Simulation summary

formula & space group & functional & B$_{0}$ [GPa] & experiment \\
\hline
hexagonal Y$_{6}$GaSb$_{2}$ & P$\bar{6}$2m, no. 189 & r²SCAN+rVV10 & 65 & - \\
orthorhombic Ru$_{3}$Ga$_{2}$Ge & Cmmm, no. 65 & DFT (r2SCAN) & 228 & - \\
orthorhombic SrCu$_{2}$GaSi & Imm2, no. 44 & DFT (r2SCAN) & 79 & - \\
monoclinic BiPaS$_{4}$ & C2/m, no. 12 & r²SCAN+rVV10 & 31 & - \\
monoclinic AgInF$_{4}$ & P2$_{1}$/c, no. 14 & DFT (r2SCAN) & 51 & - \\
tetragonal Sr$_{2}$IrSbN & P4/mmm, no. 123 & r²SCAN+rVV10 & 72 & - \\
orthorhombic ordered Sr$_{0.5}$Ca$_{0.5}$PtSn$_{2}$ & Amm2, no. 38 & DFT (r2SCAN) & 66 & - \\
zinc-blende BP & F-43m & DFT (r2SCAN) & 169 & bulk modulus = 169 GPa \\
Hf6Co16Si7 & Fm-3m & DFT (r2SCAN) & 207 & - \\
Ca2Ir4InGe3 & P-4m2 & DFT (r2SCAN) & 141 & - \\
cubic La$_{3}$Tl & Pm$\bar{3}$m, no. 221 & DFT (r2SCAN) & 36 & - \\
orthorhombic HfPtZn & Cmcm, no. 63 & DFT (r2SCAN) & 172 & - \\
orthorhombic TbPtGe & Pnma, no. 62 & DFT (r2SCAN) & 132 & - \\
orthorhombic Hf$_{2}$CuSi$_{4}$ & Cmcm, no. 63 & DFT (r2SCAN) & 140 & - \\
Nb2NiRuSn2 & I-42d & DFT (r2SCAN) & 163 & - \\
orthorhombic CaSn & Cmcm, no. 63 & DFT (r2SCAN) & 42 & - \\